Calculated properties

At the DFT (PBEsol) level, Ag4Cd2SnGeS8 in Pm, monoclinic shows a mean electron mass of 0.09 electron masses.
According to r2SCAN+D3(BJ)-ATM, Li6Ac2AsP3 in Cm, monoclinic (remark: doubtful) has a mean electron mass of 0.34 electron masses.